formula, case, method, remark, "log10 of the reactive sticking coefficient at 300 °C, neglecting site blocking by the layer"
the reaction CH3CH2I* → C2H5* + I* on Rh(111) precovered with 1.9 acac per nm², "1.57 nm² cell, acac: acetylacetonate", harmonic transition-state theory on rev-vdW-DF2, this method missed its lab check on clean surfaces' barriers; any barrier to entering the layer is left out, 0.0